DFT results

calcite-type GaBO3 (space group R-3c, no. 167); r²SCAN; E_form -2.34 eV atom⁻¹
trigonal Ta2CS2 (space group P3m1, no. 156); r2SCAN+rVV10; E_form -1.10 eV atom⁻¹
trigonal Cu(NO3)2 (space group P-3, no. 147); r2SCAN+U+rVV10; E_form -0.40 eV atom⁻¹; vs measured: Cu(NO3)2 (phase not stated): formation enthalpy -303 kJ/mol, or -0.349 eV/atom (298 K)
monoclinic CsRbAg2PdTe3 (space group P21/m, no. 11); r2SCAN+rVV10; E_form -0.62 eV atom⁻¹
monoclinic Cm2MoO6 (space group P2/c, no. 13); r2SCAN+U; E_form -2.98 eV atom⁻¹
Cu28Be3Ge5 (space group P31m); DFT-LDA; E_form 0.00 eV atom⁻¹
orthorhombic BaZr12Al2Ge (space group Cmcm, no. 63); r²SCAN; E_form -0.23 eV atom⁻¹
rhombohedral CsNO3 (space group R3m, no. 160); HSEsol; E_form -1.07 eV atom⁻¹; vs measured: CsNO3 (P31): formation enthalpy -506 kJ/mol, or -1.049 eV/atom (298 K)
ZnTa2O6 (space group P42/mnm); r2SCANh; E_form -2.81 eV atom⁻¹
Nb6AlBi (space group Pmma); r²SCAN; E_form -0.10 eV atom⁻¹
orthorhombic TiO(SO4) (space group Pnma, no. 62); HSE; E_form -2.15 eV atom⁻¹; vs measured: TiO(SO4) (phase not stated): formation enthalpy -2.4238 eV/atom (298 K)
Th3GeO8 (space group I-42m); HSE; E_form -3.38 eV atom⁻¹
UBC (space group Cmcm); r²SCAN; E_form -0.52 eV atom⁻¹
monoclinic KCr15S24 (space group P2/m, no. 10); r²SCAN; E_form -1.01 eV atom⁻¹
orthorhombic Li2CuPO4 (space group Cmcm, no. 63); HSE; E_form -2.09 eV atom⁻¹
monoclinic BiSe2 (space group C2/m, no. 12); r2SCAN+rVV10; E_form -0.35 eV atom⁻¹
triclinic TlSr2ScV2O10 (space group P-1, no. 2); B3LYP; E_form -2.83 eV atom⁻¹
tetragonal KGaTe2 (space group I4/mcm, no. 140); r2SCAN+rVV10; E_form -0.84 eV atom⁻¹
SmPd2Pb (space group Pmma); r²SCAN; E_form -0.73 eV atom⁻¹
triclinic Ni5OF8 (space group P-1, no. 2); r2SCANh; E_form -2.32 eV atom⁻¹
tetragonal Cs2SnF4 (space group I4/mmm, no. 139); r²SCAN; E_form -2.66 eV atom⁻¹
hexagonal Ba2La3Pt3 (space group P63/mcm, no. 193); r2SCAN+rVV10; E_form -0.78 eV atom⁻¹
Rb2CaO2 (space group Ibam); r²SCAN; E_form -1.87 eV atom⁻¹
Ba5Lu2Hf2O11F2 (space group I4/mmm); r²SCAN; E_form -3.62 eV atom⁻¹